MoSnO4 [P2_13], (001) plane strained biaxially by +3%, remaining dimensions unchanged | DD-RSH-CAM | computed band gap 5.00 eV
Sr5Se2S2Te [Cm] | DD-r2SCANH | computed band gap 3.73 eV
ordered BCl1.5I1.5 [Pm] | HSE06+D3 | computed band gap 4.12 eV
2H-WSe2 | HSE06+D3 | computed band gap 1.52 eV [measured: band gap = 1.16 eV (single crystal, indirect, photocurrent spectroscopy)]
Li2CdSiSe4 [I-4], uniaxial strain ∥ [100]: -2.4%, transverse dimensions constant | r2SCAN50 | computed band gap 5.95 eV
KN3 [R-3m], sheared by +6.75% between the [1-100] and [11-20] axes | LDA | computed band gap 3.95 eV
CdInAlTe4 [I-4], keeping the ZnInAlTe4 lattice | HISS+SOC | computed band gap 1.86 eV
Li2ThBr2I4 [C2/m] | HSE06 | computed band gap 4.02 eV
YAgS2 [C2/m] | PBEsol | computed band gap 1.95 eV
alpha-VIr, uniaxial strain ∥ [100]: -1.5%, transverse dimensions constant | HSE06 | computed band gap 0.00 eV
MnIrBr6 [R-3] | HSE06 | computed band gap 0.00 eV
ZrSi7 [Fm-3m], keeping the ZrAl7 lattice | r2SCAN | computed band gap 0.00 eV